According to DFT-HSE06, BaAu2SnS4 (I222) has a volume of 27 Å^3/atom.